First-principles data

hydroxylated monoclinic HfO2 (001) facet with 7.6 μ-OH groups per nm², surface O atom (bonded to 2 Hf; 0.7 Å below the adsorbate-free surface's top heavy atom) beside the adsorbed product of the step O-H* + (O)2Hf(NEtMe)2* → (O)3Hf(NEtMe)* + HNEtMe (earlier: Hf(NEtMe)4 binds at O-H and loses NEtMe as HNEtMe, then the grafted group loses NEtMe as HNEtMe to another O-H), adsorbed at an areal density of 0.95/nm²
functional: r2SCAN on r2SCAN+rVV10 geometries
remark: the product may have lower forms
Q_Bader of O (ground state): -1.25 e
QTAIM charge of O in the presence of the core hole, including the hole's charge: -0.74 e

(101) surface of α-cristobalite SiO2 with a single-silanol density of 4.9 nm⁻², surface O atom (bonded to Si, and to Sb of the adsorbate; 0.4 Å below the adsorbate-free surface's top heavy atom) beside the adsorbed product of the step O-SbCl2* + H2O → O-SbCl(OH)* + HCl (earlier: SbCl3 binds at O-H and loses Cl as HCl), adsorbed at an areal density of 0.61/nm²
functional: r2SCAN on r2SCAN+rVV10 geometries
remark: the product may have lower forms
Q_Bader of O (ground state): -1.46 e

HfZrO4 (space group Pc), Ta on Hf's site next to a vacancy of Zr, polar orthorhombic phase, Hf and Zr in alternate (001) planes, charge -3, atom: O with 1 Hf at 1.97 Å and 1 Zr at 1.97 Å, 2.2 Å from the defect
functional: DFT-r2SCAN
QTAIM atomic charge of O in the ground state: -1.21 e
Δq_Bader(O) relative to the pristine bulk: 0.11 e

fluorinated ZnO(10-10) (wurtzite) with F at 11.9 per nm², surface O atom (bonded to 2 Zn, and to B of the adsorbate; 1.5 Å below the adsorbate-free surface's top heavy atom) beside reacted BCl3 (split into BCl2 (on O) and Cl (on Zn)), adsorbed at an areal density of 0.75/nm²
functional: r2SCAN on r2SCAN+rVV10 geometries
remark: the surface is metastable, as it has a lower form; other products may be lower
Q_Bader of O (ground state): -1.45 e
QTAIM charge of O in the presence of the core hole, including the hole's charge: -0.88 e

(0001) face of hexagonal-phase La2O3 after hydroxylation, with OH at an areal density of 10.0 nm⁻², surface O atom (bonded to H and La, and to Ta of the adsorbate; donating an H bond to O; 0.3 Å above the adsorbate-free surface's top heavy atom) beside the adsorbed product of the step O-Ta(NMe2)4* + H2O → O-Ta(NMe2)3(OH)* + HNMe2 (earlier: Ta(NMe2)5 binds at O-H and loses NMe2 as HNMe2), adsorbed at an areal density of 0.83/nm²
functional: r2SCAN on r2SCAN+rVV10 geometries
remark: one of several forms of this termination; the surface is metastable, as it has a lower form; the product may have lower forms
Q_Bader of O (ground state): -1.33 e

hydroxylated anatase TiO2(001) surface (4.7 terminal OH/nm²), surface O atom (bonded to H and Ti, and to Zr of the adsorbate; 0.3 Å above the adsorbate-free surface's top heavy atom) beside the adsorbed product of the step O-H* + ZrCl4 → O-ZrCl3* + HCl, adsorbed at an areal density of 0.78/nm²
functional: r2SCAN on r2SCAN+rVV10 geometries
remark: the real surface's full reconstruction is left out; the product may have lower forms
Q_Bader of O (ground state): -1.24 e
QTAIM charge of O in the presence of the core hole, including the hole's charge: -0.84 e

corundum (Al2O3), Zn atom occupying an Al lattice site next to a Ge atom occupying an Al lattice site (Zn_Al–Ge_Al), net charge 0 e
functional: DFT-r2SCAN
q_Bader(O) averaged over 3 atoms 1.5 Å from the defect center: -1.52 e
q_Bader(O) averaged over 3 atoms 2.7 Å from the defect center: -1.59 e
q_Bader(Al) averaged over 2 atoms 2.8 Å from the defect center: 2.53 e
q_Bader(O) averaged over 3 atoms 2.9 Å from the defect center: -1.55 e
q_Bader(Al) averaged over 3 atoms 3.0 Å from the defect center: 2.52 e
q_Bader(O) averaged over 2 atoms 4.6 Å from the defect center: -1.68 e

bare (-111) surface of monoclinic ZrO2, surface O atom (bonded to 2 Zr, and to B of the adsorbate; level with the adsorbate-free surface's top heavy atom) beside intact adsorbed BF3, adsorbed at an areal density of 0.75/nm²
functional: r2SCAN on r2SCAN+rVV10 geometries
Q_Bader of O (ground state): -1.46 e
QTAIM charge of O in the presence of the core hole, including the hole's charge: -0.86 e

beta-Ga2O3, S atom occupying an O lattice site next to a Li atom occupying a Ga lattice site (S_O–Li_Ga), charge 0, on the Ga site with 4 O at 1.84 to 1.87 Å and the O site with 3 Ga at 1.84 to 1.94 Å, atom: O with 1 S at 1.73 Å, 1 Li at 1.88 Å and 1 Ga at 1.91 Å, 1.3 Å from the defect
functional: DFT-r2SCAN
QTAIM atomic charge of O in the ground state: -1.16 e
Δq_Bader(O) relative to the pristine bulk: 0.14 e

alpha-SnO (space group P4/nmm), Y on Sn's site next to interstitial H, charge 0, atom: O with 3 Sn at 2.20 to 2.25 Å and 1 Y at 2.22 Å, 2.2 Å from the defect
functional: DFT-r2SCAN
QTAIM atomic charge of O in the ground state: -1.35 e
Δq_Bader(O) relative to the pristine bulk: -0.03 e